Computed values

| Compound | System | Theory | Remark | Result |
|---|---|---|---|---|
| S-doped Σ17(530)[001] symmetric tilt grain boundary in bcc Mo | interstitial site, solute coverage 1.15 atoms/nm² | PBEsol + Landauer transport | the same calculation in r2SCAN missed its lab check on pure metals' clean boundaries; may not be converged | Δγ_GB (specific resistance change from the clean GB) -0.006 fΩ m²; specific resistance 0.804 fΩ m²; mean electron reflectivity 49.9 %; Landauer conductance per unit area 0.6199 ×10¹⁵ S/m² |
| interstitial C at the asymmetric 22° grain boundary (10 -9 -1 7)/(5 -11 6 7) in hcp Ru | site ranked 74 of 101 from the most stable by a learned potential, 0.84 solute atoms per nm² | LAK + Landauer transport | the same calculation in r2SCAN missed its lab check on pure metals' clean boundaries | Δγ_GB (specific resistance change from the clean GB) 0.017 fΩ m²; specific resistance 0.681 fΩ m²; mean electron reflection probability for incidence from the (10 -9 -1 7) grain 51.4 %; mean electron reflection probability for incidence from the (5 -11 6 7) grain 52.6 %; Landauer conductance per unit area 0.7641 ×10¹⁵ S/m² |
| H at the interface of a Σ13 (431)[-111] symmetric tilt bicrystal of fcc Cu | interstitial site, solute coverage 3.07 atoms/nm² | PBEsol + Landauer transport | the same calculation in r2SCAN missed its lab check on pure metals' clean boundaries; the solute changed the boundary's structure; may not be converged | Δγ_GB (specific resistance change from the clean GB) 0.065 fΩ m²; specific resistance 0.206 fΩ m²; mean electron reflectivity 19.3 %; Landauer conductance per unit area 0.9348 ×10¹⁵ S/m² |
| Cl substituting for Ru at the Σ3 (112)[1-10] symmetric tilt grain boundary in CsCl-type RuAl | 4.59 solute atoms per nm² | LAK + Landauer transport | the same calculation in r2SCAN missed its lab check on pure metals' clean boundaries; may not be converged | Δγ_GB (specific resistance change from the clean GB) 2.72 fΩ m²; specific resistance 3.42 fΩ m²; mean electron reflectivity 82.3 %; Landauer conductance per unit area 0.2411 ×10¹⁵ S/m² |
| chlorine incorporated on the aluminum sublattice at the Σ5 (210) symmetric tilt grain boundary about [001] in CsCl-type NiAl | with 1.36 solute atoms per square nanometre | PBEsol + Landauer transport | the same calculation in r2SCAN missed its lab check on pure metals' clean boundaries; may not be converged | Δγ_GB (specific resistance change from the clean GB) 0.091 fΩ m²; specific resistance 0.874 fΩ m²; mean electron reflectivity 47.2 %; Landauer conductance per unit area 0.5400 ×10¹⁵ S/m² |
| Zn at the Σ5 (210)[001] symmetric tilt grain boundary of Ir (fcc) | solute in place of Ir, solute density per area 6.05 nm⁻² | PBEsol with spin–orbit coupling + Landauer transport | the same calculation in r2SCAN missed its lab check on pure metals' clean boundaries; may not be converged | Δγ_GB (specific resistance change from the clean GB) 0.461 fΩ m²; specific resistance 0.958 fΩ m²; mean electron reflectivity 65.2 %; Landauer conductance per unit area 0.6809 ×10¹⁵ S/m² |
| O solute at the Σ9 (221)[1-10] STGB in fcc Rh | interstitial site, solute coverage 1.15 atoms/nm² | LAK + Landauer transport | the same calculation in r2SCAN missed its lab check on pure metals' clean boundaries; may not be converged | Δγ_GB (specific resistance change from the clean GB) 0.032 fΩ m²; specific resistance 0.429 fΩ m²; mean electron reflectivity 49.4 %; Landauer conductance per unit area 1.151 ×10¹⁵ S/m² |